{"compound": "gas-phase conversion of MoOCl3 to MoO(N(CH3)2)Cl2 by SiH3N(CH3)2 with SiH3Cl as the byproduct", "method": "PBE0-D3(BJ)//ωB97X-D3(BJ)", "remark": "not checked against measurements", "ΔHr(T = 298 K) [kJ mol⁻¹]": -46.8}